First-principles data

According to r²SCAN+U, Rb3CuNi2F9 (C2/m, No. 12) has an energy separation to the next valence band of the same spin of 0.43 eV.
According to r²SCAN+rVV10, Ba2Sr3LaTe6 (C2/m, No. 12) has a DOS at EF of 0.26 per eV per atom.